Simulation summary

Calculations on an isolated pair of neutral Na and Cs atoms (lowest electronic state found, head-on collision, by centre-of-mass energy) with scalar-relativistic CCSD(T) (remark: not checked against measurements) yield a distance of closest approach at 1000 eV of 0.526 Å.